First-principles data

the reaction Rh(C2H4)2Cp(g) + 1/2 H2(g) → Rh(s) + CpH(g) + 2 C2H4(g) was studied in RPBE//rev-vdW-DF2 (remark: this method missed its lab check, putting depositions too far uphill), where its reaction energy without zero-point or thermal corrections equals 0.00 eV, its reaction Gibbs energy at 200 °C with all gaseous species at partial pressures of 1 bar equals -1.23 eV, its reaction Gibbs energy at 300 °C with all gaseous species at partial pressures of 1 bar equals -1.48 eV and its reaction Gibbs energy at 400 °C with all gaseous species at partial pressures of 1 bar equals -1.72 eV. Within r²SCAN on HSE06 geometries, interstitial C next to interstitial N in diamond cubic Si (Fd-3m) (charge 0, spin 1/2, about Cs symmetry, nucleus: Si with 4 Si at 2.33 to 2.36 Å, 3.15 Å from the atom with the most spin, mean of 2 alike) (remark: the isotropic part lacks core polarization) is found to have an isotropic ²⁹Si hyperfine parameter A_iso of -36.9 MHz and an anisotropic ²⁹Si hyperfine constant b (A∥ = a + 2b) of -4.61 MHz. A Cl atom (bonded to Al of the surface) of reacted HCl (split into Cl (on Al) and H (on O)) on bare a-Al2O3 surface (adsorption density 0.90 nm⁻²) was studied in PBEsol ΔSCF on r²SCAN+rVV10 geometries (remark: its lab check passed, but had no case like this; one small patch, and a learned potential made the glass; other products may be lower), where its Cl 2p3/2 binding energy (referenced to the vacuum level of the adsorbate-free surface, calibrated to one measured line) equals 204.40 eV. Within DFT (r2SCAN), an O atom (bonded to 2 Ga and 1 Zn; 2.51 Å from the defect) at an O vacancy (charge 0; the missing O was bonded to 2 Ga and 2 Zn; nearest metals Ga at 1.4 Å, Ga at 1.6 Å, Zn at 2.3 Å, Zn at 2.8 Å and Zn at 2.9 Å) in a-GaZnO (Ga:Zn = 1:1) (remark: not checked against measurements; a learned potential made the glass; with the core hole its sign may differ) is found to have an initial-state contribution to the O 1s binding energy shift from the average over O atoms in the defect-free film of 0.07 eV and an initial-state O 1s core-level binding energy shift relative to the same atom in the defect-free structure of 0.05 eV. the gas-phase dissociative electron attachment e⁻ + Al(nBu)Cl2 → AlCl2⁻ + nBu was studied in ωB97M-V//ωB97X-D3(BJ) (remark: not checked against measurements), where its reaction threshold energy from thermochemistry at 0 K equals 1.10 eV. Within DFT (r2SCAN), interstitial H in amorphous In-Ga-Zn oxide (In:Ga:Zn = 2:3:1) (charge -1, as a hydroxyl whose O is bonded to Ga at 1.84 Å, Ga at 2.01 Å, with the next O 1.95 Å from H) (remark: a learned potential made the glass; this method's wavenumbers just missed their lab check) is found to have a harmonic O-H stretching frequency of 3541 cm^-1, an O–H bond distance of 0.974 Å and a net charge on H by Bader partitioning of 0.62 e. an O dangling bond (backed by two Al) with added H near the interface of amorphous Al2O3 on monolayer MoS2 (2.0 Å into the amorphous Al2O3 from interface 2) was studied in HSE06+D3(BJ) (remark: one site in one model; the defect moves or rebonds away from this site; a lower structure may be missing; a lower state of another sort isn't counted; not checked against measurements), where its binding energy (positive if bound) relative to interstitial H 6.5 Å into the amorphous Al2O3 (Fermi level at the VBM of monolayer MoS2) equals 0.73 eV. Within ωB97M-V//ωB97X-D3(BJ), the gas-phase electron-impact dissociative ionization TaCl2(OH) + e⁻ → OH⁺ + TaCl2 + 2e⁻ (remark: not checked against measurements; a ground state's spin is unsure; spin-contaminated) is found to have a reaction threshold energy from thermochemistry at 0 K of 18.54 eV. Within rev-vdW-DF2, the CH2CCCCH2–ScSi(010) adsorption system (scandium/silicon surface termination, Miller indices in the c < a < b setting) (remark: this method missed its lab check) is found to have a chemisorption or physisorption energy (negative if bound) of -3.39 eV and a ΔEf [CH4(g)/H2(g) reference] of 5.76 eV. an unsupported slab model of β-Ga2O3(-201) built from 6 cation layers of the C2/m crystal (lattice allowed to relax in the film plane, areas evaluated as cut, nothing adsorbed, axes of the 12.2 × 3.0 × 5.8 Å cell) was studied in r²SCAN+rVV10 (remark: not checked against measurements), where its mean surface M–(μ_3-O) bond distance equals 1.89 Å, its mean net Bader charge of surface O coordinated to 3 metal atoms equals -1.26 e, its mean surface M–(μ_4-O) bond distance equals 2.05 Å and its mean net Bader charge of surface O coordinated to 4 metal atoms equals -1.31 e. Within PBEsol + Boltzmann transport with a constant mean free path, shandite Ni3Pb2S2 (r2SCAN-relaxed structure) (remark: not checked against measurements) is found to have an orbital MR (B ⊥ I, Bλ = 100 T nm, three-axis average) of 3.2 %, an orbital MR (B ⊥ I, Bλ = 1000 T nm, three-axis average) of 96 %, an orbital contribution to the longitudinal magnetoresistance at Bλ = 100 T nm, averaged over x, y and z of 1.4 % and an orbital contribution to the longitudinal magnetoresistance at Bλ = 1000 T nm, averaged over x, y and z of 24 %. Within DD-RSH-CAM, ruthenium in an interstitial position in monoclinic ZrO2 (P2_1/c, No. 14) (remark: a lower state may be missing; less sure for a partly filled d or f shell; this method missed its lab check) is found to have an E(+/0) - E_VBM of 4.58 eV, an E_CBM - E(+/0) of 1.70 eV, an E(0/2-) - E_VBM of 5.47 eV and an E_CBM - E(0/2-) of 0.82 eV. AlH2(Me-amd) adsorbed on Al-terminated θ-CuAl2(001) (Me-amd: N,N'-dimethylacetamidinate) was studied in rev-vdW-DF2 (remark: this method missed its lab check), where its chemisorption or physisorption energy (negative if bound) equals -2.18 eV and its ΔEf [Al(s), CH4(g), NH3(g), H2(g) reference] equals 1.93 eV. Within PBEsol ΔSCF on r²SCAN geometries, a vacancy–hydrogen defect pair (V_Hf–H_i) in monoclinic HfO2 (P2_1/c, No. 14) (charge -3, atom: Hf with 7 O at 1.94 to 2.38 Å, 2.9 Å from the defect) (remark: such values missed their lab check, which had only other elements; the frozen core may make Hf's shifts 10 to 20% too large) is found to have a change in hafnium 4f binding energy from its perfect-crystal value of -0.93 eV. the aqueous SiF3-OSi(OSiH3)3 + HF2⁻ reaction (Si–O cleavage, SiO2 cluster model) (3 additional explicit water molecules, 1 M etchant, associative mechanism) was studied in PBE0-D3(BJ)/SMD//B3LYP-D4 (remark: this method missed its lab check; rough, as its top isn't a saddle), where its Gibbs free energy of activation ΔG‡ at 25 °C for the greatest climb from the reactants or any previously reached minimum equals 33.0 kJ/mol and its log10 of the per-bond transition state theory rate in s⁻¹ at 25 °C in 1 M etchant equals 7.0. the Σ67 (337)[1-10] symmetric tilt grain boundary in rock-salt TiC was studied in RPBE (remark: not checked against measurements), where its EGB equals 1.818 J/m2. Bis(ethylcyclopentadienyl)ruthenium adsorbed on a full inhibitor layer of (dimethylamino)trimethylsilane (bound by SiMe3(NMe2) + H* → SiC3H9* + C2H7N; 3.9 per nm²), less one molecule per cell, on non-crystalline Ta2O5 with 4.7 surface OH groups per square nanometer (1.27 nm² supercell) was studied in HSE06-D3(BJ)//r²SCAN+rVV10 (remark: not checked against measurements; crowded by its periodic images; one patch of a glass that a learned potential made; the slab has a lower form), where its energy of molecular adsorption, with negative values meaning bound equals -0.80 eV. Within B2GP-PLYP-D3(BJ)//ωB97X-D3(BJ), gaseous GaMe3(OMe2) (name: (dimethyl ether)trimethylgallium) (remark: not checked against measurements) is found to have a vertical IE of 8.83 eV and an adiabatic ionization energy of 7.69 eV. Within harmonic transition-state theory on rev-vdW-DF2, the surface reaction CHCO_ads → CHC_ads + O_ads on single-crystal W(110) (remark: this method missed its lab check on barriers) is found to have a log10(k1/s⁻¹), forward step, T = 200 °C of 5.1, a log10(k1/s⁻¹), forward step, T = 300 °C of 6.5, a log10(k1/s⁻¹), forward step, T = 400 °C of 7.4 and a log10 of the reverse reaction rate per site in s⁻¹ at unit coverages and 300 °C of -11.5. Within HSE06-D3(BJ)//r²SCAN+rVV10 with a CCSD(T) cluster correction, the reaction N-SiH2I* + NH2 → N-SiHI* + NH3 (hydrogen abstraction by a radical; following N-H* + SiH2I2 → N-SiH2I* + HI; the grafted Si is bonded to one NH of the surface) on β-Si3N4(0001) with respective NH2 and NH surface densities of 6.0 and 6.0 nm⁻² (1.50 nm² supercell) (remark: not checked against measurements; no other adsorption site was searched) is found to have a reactant adsorption energy (negative if bound) of -0.21 eV. cubic Nb3Al2N (niobium aluminum nitride) (P4_132, No. 213) (r2SCAN-relaxed structure) was studied in LAK + Boltzmann transport with a constant relaxation time (remark: the same calculation in r2SCAN missed its lab check on Hall coefficients for a constant mean free path), where its ordinary RH (295 K, B → 0) equals 5.07 ×10⁻¹⁰ m³/C. one added water molecule (whole or as two hydroxyls) in amorphous In-Zn oxide (In:Zn = 1:3) (at a site beside a void where it rests at charge 0 as two hydroxyls, with O bonded to Zn at 2.00 Å, Zn at 2.20 Å, In at 2.30 Å, and O bonded to Zn at 2.04 Å, Zn at 2.15 Å, Zn at 2.19 Å, Fermi level at the conduction band minimum, against water vapour) was studied in hybrid DFT (HSE06) (remark: a learned potential made the glass; not checked against measurements, and a related check on crystals missed; without dispersion; one site in one model), where its E_f (q = 0) equals -0.81 eV. Within LC-ωPBE-D3(BJ)/SMD//B3LYP-D4, the aqueous cleavage of the Si-N bond of Si(NHSiH3)F2-NHSiH3 (a cluster model of silicon nitride) by HF with H3O⁺ (3 further explicit waters, etchant at 1 mol/L, its parts already together, associative path) (remark: this method missed its lab check; a structure keeps a stray imaginary mode) is found to have a first transition-state free energy with respect to infinitely separated reactants (silicon–fluorine bond formation and hydrogen transfer, 25 °C) of 45.8 kJ/mol. hexagonal Co (P6_3/mmc, No. 194) (uniaxial tension along [2-1-10] superimposed on a constant hydrostatic tensile stress of 2 GPa, other stress components relaxed, stress and strain relative to the hydrostatic state) was studied in DFT (PBEsol), where its smallest cobalt–cobalt separation at maximum stress between atoms that were neighbours at zero strain equals 2.43 Å and its maximum Co-Co distance at maximum stress among pairs that are neighbors at zero strain equals 2.67 Å.